Crystal & Case & Method & Remark & Lowest harmonic frequency in the band [cm-1] & Harmonic frequency ω of the band's highest-frequency mode [cm-1] \\
\hline
hydroxylated α-Al2O3(0001), with 15.3 bridging OH per nm² & band of the antisymmetric Si-C stretch of CH3 bonded to Si (mixed with the rock of CH3 bonded to Si; 2 modes per cell) at the reacting site after the step O-H* + SiMe3Cl → O-SiMe3* + HCl, 1.4 nm² cell & r2SCAN+rVV10 & such values missed their lab check in r2SCAN+rVV10; the product may have lower forms & 660 & 672 \\